DFT results

r2SCAN+rVV10 gives monoclinic Ba2AlSe3 (C2/m, No. 12) a ΔHf of -1.82 eV atom⁻¹. DFT-r2SCAN predicts that tetragonal Mg2Be8C5 (I4/mmm, No. 139) has a ΔHf of -0.14 eV atom⁻¹. r2SCAN+U gives orthorhombic Ni7Al2O10 (Pmma, No. 51) a ΔHf of -1.78 eV atom⁻¹. DFT-HSE06 gives monoclinic Ga4Zr3O12 (C2/m, No. 12) a ΔHf of -2.69 eV atom⁻¹.